Simulation summary

crystal; symmetry; system; theory; modulus of rigidity [GPa]; Young's modulus [GPa]; experiment
Cs2CaSiTe4; Fddd; -; r²SCAN+rVV10; 5.2; 13.6; -
trigonal Ga2Li2PtZn; P-3m1, trigonal; -; r²SCAN; 41; 107; -
monoclinic NaO3RbSi; Cc, monoclinic; -; r²SCAN; 19.6; 52.7; -
cubic aluminum antimonide; F-43m, cubic; -; r²SCAN; 33; 82; shear modulus 33 GPa (polycrystal, 298 K), Young's modulus 79.4 GPa (zincblende, isotropic polycrystal average)
tetragonal Cl12SrTa2; I-42d, tetragonal; spin-unpolarized; r²SCAN+rVV10; 3.2; 8.3; -
NaHoTiO4; P-421m; -; r²SCAN; 54; 140; -
perovskite KCuF3; I4/mcm; -; r²SCAN+rVV10; 34; 87; -
hexagonal Ba2H3IO3; P-62m, hexagonal; -; r²SCAN+rVV10; 15; 40.7; -